DFT results

Within r²SCAN, CGeSi4Sn2 [P1] (Cm order with 67% unlike pairs) is found to have an average volume per atom of 20.8 Å^3/atom. F6GaTl [R-3] (on the lattice of InGaF6) was studied in GW (G0W0 from r2SCAN), where its calculated electronic band gap equals 6.08 eV. Cr4Mo2Ti [R-3m] was studied in GGA-PBEsol, where its electronic density of states near the Fermi level (within about 0.2 eV) equals 0.561 states/eV per atom. CuGaPtZn [F-43m] was studied in r²SCAN, where its electronic density of states near the Fermi level (within about 0.2 eV) equals 0.264 states/eV per atom and its Fermi velocity averaged over the Fermi surface equals 11.94 10⁵ m/s.